Simulation summary

We ran r²SCAN+rVV10 on InMe3 adsorbed on bare monoclinic WO3(001) (non-dissociative adsorption, θ = 0.92 nm⁻²) (remark: partly dissociated, with a bond stretched by over 18%; at best metastable, as a reacted form is lower in r2SCAN+rVV10) and found that its shortest bond from adsorbate C to surface W is 2.30 angstrom, its shortest bond from adsorbate In to surface O is 2.24 angstrom and its largest Δd(In-C) on adsorption is 0.442 angstrom.